Calculated properties

amorphous Al2O3 with 7.2 F per nm², Cl atom (bonded to Ti; Cl-Ti 2.25 Å) of intact adsorbed TiCl4, coverage 0.90 per nm² by PBEsol ΔSCF on r²SCAN+rVV10 geometries (remark: its lab check passed, but had no case like this; one small patch, and a learned potential made the glass; the surface is metastable, as it has a lower form; partly dissociated, with a bond stretched by over 18%; a bond of the surface opens) -> core-level Cl 2p3/2 binding energy (from the vacuum level of the adsorbate-free surface, calibrated to one measured line) 204.74 eV
quartz (SiO2) [P3221], N on the O site complexed with P on the Si site, lowest-energy structure taken separately for each charge by DFT-HSE06 (remark: not checked against measurements) -> relaxation volume (charge +1, Fermi level at the valence band top) -10.1 Å³, relaxation volume (charge +1, Fermi level at the conduction band bottom) 6.8 Å³
(43-74) twinning boundary in Ru (hcp) by DFT-r2SCAN (remark: a lower structure may exist) -> shortest Ru-Ru distance 2.42 Å
near-interfacial V_In defect with one H atom added, a-Al2O3 on a-In3GaZn2O8, in the amorphous In3GaZn2O8, 2.3 Å away from interface 1 by HISS (remark: one site in one model; a metastable level in HSE06; the glass itself may hold the carrier; the same calculation in HSE06 missed its lab check) -> transition level above valence band of amorphous In3GaZn2O8 (0/-1) 3.14 eV
unsupported 6-cation-layer Hf0.5Zr0.5O2 (-111) slab cleaved from the monoclinic P21/c phase, Hf and Zr in alternate planes, bare, doped with 2 Y for Hf and 1 O vacancy per 44 Å² cell, dopants in the middle layers by LDA on r²SCAN+rVV10 geometries (remark: not checked against measurements) -> solution energy (taking up bixbyite Y2O3 and giving off monoclinic HfO2) 0.667 eV per Y, magnitude of the change on doping in the vacuum-level step 0.39 eV
tetragonal CuAl2 [I4/mcm], freestanding 0.5 nm (100) film, 5 atomic planes thick, aluminum outermost on each side, initially 1.09 Å from the aluminum plane beneath, conduction along [001] at 300 K, decomposed by atomic-sphere weights by DFT-r2SCAN -> share of the ballistic conductance (layer 1 from the top, Al) 17.5 %, share of the ballistic conductance (layer 2 from the top, Al) 15.5 %, share of the ballistic conductance (layer 3 from the top, Cu) 34.0 %
amorphous Si3N4 surface with 4.3 NH2 nm⁻² and 4.3 NH nm⁻², MoCl5 adsorbed on a full inhibitor layer of HCOOH (bound by HCOOH + NH2* → CHO2* + NH3; 4.3 per nm²), lateral cell area: 1.16 nm² by HSE06-D3(BJ)//r²SCAN+rVV10 (remark: not checked against measurements; one patch of a glass that a learned potential made; the slab has a lower form) -> molecular adsorption energy (negative if bound) -1.16 eV
substitutional S_O defect at the (010) 180° domain wall of Pca2_1 Hf0.5Zr0.5O2, with the tetragonal pattern reversed and the polar layers in register, which is locally Pbca, cations ordered in planes that alternate along c, charge 0, defect at (0.25, 0.75, 0.25) of the non-polar parent's cell, 3-fold O site, one defect per 53 Å² of wall by r²SCAN on r²SCAN+rVV10 geometries (remark: not checked against measurements) -> binding energy to the wall (positive if they attract) 0.061 eV, size of its energy difference between the two domains 0.000 eV
4H-SiC, Co on the Si site, 4H phase, h site of the Si sublattice, -2 charge state, spin moment 3 μB by DFT-PBEsol (remark: from a small supercell, whose images affect the defect strongly) -> on-site force constant of Co (softest direction) 13.9 eV/Å², on-site force constant of Co (intermediate direction) 13.9 eV/Å², on-site force constant of Co (stiffest direction) 14.0 eV/Å²
clean Cu(111) versus hydroxylated monoclinic ZrO2(-111) with bridging OH at 4.5 per nm², initial uptake of bis(cyclopentadienyl)dimethylhafnium with no inhibitor, precursor supplied at 10 Pa by transition-state theory on optB88-vdW//r²SCAN+rVV10 (no better than guessing on published processes) (remark: r2SCAN+rVV10 missed its lab check on sticking probabilities; first steps on ideal surfaces, not a film's selectivity; the limits are for a further step that takes 1 s or no time; this approach missed its lab check on selectivity; uptake on Cu(111) may be too high) -> lower limit of log10 of the uptake rate on Cu(111) over that on ZrO2 (150 °C) -11.8, lower limit of log10 of the uptake rate on Cu(111) over that on ZrO2 (250 °C) -10.7, lower limit of log10 of the uptake rate on Cu(111) over that on ZrO2 (350 °C) -9.2, upper limit of log10 of the uptake rate on Cu(111) over that on ZrO2 (150 °C) -6.1, upper limit of log10 of the uptake rate on Cu(111) over that on ZrO2 (250 °C) -5.8, upper limit of log10 of the uptake rate on Cu(111) over that on ZrO2 (350 °C) -5.1
free-standing SnO2(101) thin film (rutile, P42/mnm, 6 cation layers), εxx = εyy = -2%, clean slab by r²SCAN+rVV10 (remark: not checked against measurements) -> mean bond length of O bound to 2 cations (at the surface) 1.98 Å, mean Bader charge of O bound to 2 cations (at the surface) -1.20 e, mean bond length of O bound to 3 cations (at the surface) 2.11 Å, mean Bader charge of O bound to 3 cations (at the surface) -1.27 e
cubic Si [Fd-3m], 90° Shockley partials, Burgers vector 1/6⟨112⟩, line along ⟨110⟩, glide plane (111), core structure: glide set, with the double-period reconstruction, dipole array with cores 19 Å apart by HSE06 on r²SCAN geometries (remark: this method missed its lab check; may be wrong, to judge by measurements) -> highest filled level above the bulk valence band (with a bulk gap of 1.15 eV) 0.09 eV, lowest empty level above the bulk valence band (with a bulk gap of 1.15 eV) 0.97 eV
P-doped 4H-SiC (P6₃mc, 1.3×10²¹ cm⁻³, 2.78% of Si sites substituted), r2SCAN cell dimensions of the dopant-free crystal, periodic neutral dopants, k site 4-fold coordinated by C, local point group 3m, spin-orbit effects excluded by TASK on r²SCAN geometries (remark: not checked against measurements; another form is close in energy, and other methods may prefer it) -> number of free electrons per dopant 1
amorphous InGaZnO4 generated with a cooling rate of 3 K/ps, O atom (neighbours Zn at 1.99 Å (which has 4 O), In at 2.04 Å (4 O), In at 2.10 Å (5 O); 2.31 Å from the defect) at an O vacancy (charge +2; the missing O was bonded to 2 In, 1 Ga and 1 Zn; nearest metals In at 2.3 Å, Zn at 2.4 Å, In at 2.4 Å, Ga at 2.7 Å and Zn at 3.2 Å) by LAK on r²SCAN geometries (remark: such values missed their lab check; a learned potential made the glass) -> quadrupole coupling C_Q of ¹⁷O 6.43 MHz, field-gradient asymmetry η 0.18
bare NiSi(010), in the setting Pnma, whose b is the shortest axis, F atom (bonded to Si of the surface) of reacted CF3 (split into CF2 (on Si) and F (on Si)), coverage 0.89 per nm² by RPBE ΔSCF on r²SCAN+rVV10 geometries (remark: its lab check passed, but had no case like this; the thin slab distorts; the surface is metastable, as it has a lower form; other products may be lower) -> core-level F 1s binding energy (from the Fermi level, calibrated to one measured line) 684.87 eV
bare W(110) against amorphous Si3N4 having 4.3 NH2 and 4.3 NH sites per nm², initial uptake of methoxo(methyl)bis(methylcyclopentadienyl)hafnium after the inhibitor (dimethylamino)trimethylsilane (100 Pa; a layer with a one-molecule gap in each cell wherever it stays), precursor supplied at 10 Pa by transition-state theory on rev-vdW-DF2//r²SCAN+rVV10 (no better than guessing on published processes) (remark: this method missed its lab check on sticking probabilities; first steps on ideal surfaces, not a film's selectivity; one patch of a glass that a learned potential made; the limits are for a further step that takes 1 s or no time; the slab has a lower form; this approach missed its lab check on selectivity; uptake on W(110) is rough) -> lower limit of log10 of the uptake rate on W(110) over that on Si3N4 (250 °C) 6.2, lower limit of log10 of the uptake rate on W(110) over that on Si3N4 (350 °C) 3.3, upper limit of log10 of the uptake rate on W(110) over that on Si3N4 (250 °C) 10.1, upper limit of log10 of the uptake rate on W(110) over that on Si3N4 (350 °C) 9.9